DFT results

At the r²SCAN level, TiFeGe (Pnma, #62) shows a N(E_F) of 0.25 per eV per atom.